Calculated properties

compound & symmetry & case & functional & remark & result \\
\hline
non-crystalline Ga-Zn oxide of metal composition Ga:Zn = 1:1 & - & Zn atom (bonded to 4 O at 1.93 to 2.20 Å), no defects, quench #2 & r²SCAN & such values missed their lab check; a learned potential made the glass & electric quadrupole interaction constant C_Q(⁶⁷Zn) 23.6 MHz; EFG asymmetry parameter η 0.38 \\
gas-phase dissociative ionization e⁻ + AcOMe → CH3OC(O)CH2 + H⁺ + 2 e⁻ & - & parent molecule: methyl acetate & r2SCAN-D4//ωB97X-D3(BJ) & - & thermochemical onset at 0 K 17.56 eV \\
glassy InGaZnO4 & - & O atom (bonded to 2 Ga and 2 Zn; 2.73 Å from the defect) at interstitial H (charge +1; as a hydroxyl; nearest metals Zn at 2.3 Å, In at 2.5 Å, Zn at 2.6 Å, Ga at 2.6 Å and Zn at 2.8 Å) & LAK on r2SCAN geometries & such values missed their lab check; a learned potential made the glass & NQCC C_Q for ¹⁷O -4.12 MHz \\
Al0.25Ga0.75N (000-1) face covered with adsorbed hydrogen & - & reaction Mg(C5H5)2(g) + H* → MgC5H5* + C5H6(g) (exchange with a surface group; the molecule's C atom bonds to the surface group's H atom, and the rest of the molecule stays on the surface) at a surface N atom, θ_H = 0.75 ML, cell area 1.04 nm² & rev-vdW-DF2//r2SCAN+rVV10 & not checked against measurements; includes a rearrangement after desorption; one random arrangement of the alloy & desorption energy of the gaseous product -0.41 eV \\
reaction RuCp2* → Ru(cyclo[CCHCHCHCH])(Cp)* + H* on Ru(10-11) & - & - & RPBE//rev-vdW-DF2 & this method puts whole depositions too far uphill & reaction energy E_rxn, non-interacting separate adsorbates -2.24 eV \\
isolated neutral Zn–Ag atom pair & - & lowest-energy state found, ratio of the interatomic potential to the unscreened nuclear repulsion & scalar-relativistic r2SCAN & not checked against measurements & φ(r = 1.3 Å) 0.00254; φ(r = 1.4 Å) 0.00172; φ(r = 1.5 Å) 0.00114; φ(r = 1.6 Å) 0.000745; φ(r = 1.8 Å) 0.000278; φ(r = 2 Å) 5.82e-05 \\
Ti_W+V_S defect complex in free-standing 2H-WS2 single layer & - & - & rev-vdW-DF2 & such values missed their lab check & (-/0) CTL above the VBM 0.67 eV; (-/0) CTL below the CBM 1.19 eV; vacuum-referenced (0/-1) charge transition level -5.26 eV; (2-/-) CTL above the VBM 1.68 eV; (2-/-) CTL below the CBM 0.18 eV; vacuum-referenced (-1/-2) charge transition level -4.25 eV \\
amorphous phase of In-Ga-Zn-O with 4:2:3 cation stoichiometry & - & O atom (bonded to 1 In, 2 Ga and 1 Zn; 3.58 Å from the defect) at interstitial H (charge +1; as a hydroxyl; nearest metals Zn at 2.3 Å, Zn at 2.4 Å, Zn at 2.8 Å, In at 2.9 Å and Zn at 2.9 Å) & HSE06 on r2SCAN geometries & such values missed their lab check; a learned potential made the glass; the sign means little, as η is near 1 & NQCC C_Q for ¹⁷O -2.37 MHz \\
Al(CH3)2F adspecies on the Al termination of Al3Ta(110) & - & - & rev-vdW-DF2 & this method missed its lab check on binding energies & harmonic Gibbs free energy of adsorption at 10 Pa and 200 °C -0.14 eV; harmonic Gibbs free energy of adsorption at 10 Pa and 300 °C 0.15 eV; harmonic Gibbs free energy of adsorption at 10 Pa and 400 °C 0.43 eV \\
SiH4 on clean In0.5Ga0.5As(110) & - & molecularly adsorbed at 0.69 per nm² & rev-vdW-DF2//r2SCAN+rVV10 & the same calculation in r2SCAN+rVV10 missed its lab check; the alloy is an ordered stand-in & E_ads (negative for stable adsorption) -0.28 eV \\
the aqueous cleavage of the Si-Si bond of SiH-Si across the dimer of a nine-atom cage cut from Si(100) and capped with H (a cluster model of silicon) by OH⁻ & - & 3 further explicit waters, etchant at 1 mol/L, associative path & r2SCAN-D4/SMD//B3LYP-D4 & this method missed its lab check; the change with temperature is unreliable & log₁₀(k_TST/s⁻¹) per bond (80 °C, [etchant] = 1 M) 4.1 \\
gaseous ZrF2Cl & - & name: chlorodifluorozirconium & B2GP-PLYP-D3(BJ)//ωB97X-D3(BJ) & - & vertical ionization energy 8.16 eV \\
Al2Ti & Cmmm & Al_i, in the setting with a < b & GGA-PBEsol & not checked against measurements & defect formation energy (effective), E_f^eff, for the on-stoichiometry crystal at 300 °C 3.91 eV \\
wurtzite Zn0.67Mg0.33O with Hf on 2.08% of the cation sites and compensating vacancies on 2.08% of the cation sites & - & stress-free, one quasi-random Zn30Mg16HfO48 cell & r2SCAN+rVV10 & - & average Born effective charge of O perpendicular to the c axis -1.97 e; average cc component of the Born effective charge tensor of O -2.05 e \\
Σ5 (310)[001] symmetric tilt grain boundary in fluorite CoSi2 & - & - & PBEsol + Landauer transport & the same calculation in r2SCAN missed its lab check on pure metals' clean boundaries; a lower structure may exist & resistance-area product 2.23 fΩ m²; average electron reflection coefficient 64.3 %; Landauer conductance per unit cross-sectional area 0.2884 ×10¹⁵ S/m² \\
sinoite (Si2N2O) & - & F_O–Vac_Si pair, charge -2, spin 1/2, about C1 symmetry, nucleus: N with 3 Si at 1.72 to 1.76 Å, 2.63 Å from the atom with the most spin & DD-PBE0 on HSE06 geometries & - & a_iso(¹⁴N) 9.50 MHz; axial part b of the ¹⁴N hyperfine interaction (A∥ = a_iso + 2b) 2.72 MHz; CQ(¹⁴N) -2.23 MHz; spin-up minus spin-down electron count in the atom's Voronoi cell 0.046 electrons \\